DFT results

formula & symmetry & theory & result \\
\hline
Ag1 Ge1 In1 S4 & No. 82 & r2SCAN meta-GGA & formation energy -0.51 eV per atom \\
B2 O6 Sc1 Tl3 & No. 164 & r2SCAN meta-GGA & electrons per atom (filled shells, Tl 6s) 1.7; band centre from the valence band top (filled shells, Tl 6s) -3.51 eV; electrons per atom (filled shells, Tl 6p) 0.7; band centre from the valence band top (filled shells, Tl 6p) -3.20 eV; electrons per atom (filled shells, Sc 3d) 1.2; band centre from the valence band top (filled shells, Sc 3d) -3.60 eV \\